r2SCAN-D4//PBE0-D3(BJ) gives the gas-phase reaction Ta(NtBu)(OtBu)3 → Ta(NtBu)(OtBu)2 + OtBu (remark: not checked against measurements) a bond dissociation enthalpy at 298 K of 470.6 kJ/mol.